DFT results

1. single layer of NbOI2-type NbOI2, -2% along the halogen-bridged axis, metal-oxygen chain axis held at its value, relaxed from the polar configuration: HSE06 on r2SCAN+rVV10 geometries (remark: not checked against measurements) in-plane 2D electric polarization 113 pC/m, metal-ion effective charge averaged over its polar off-centering 9.4 e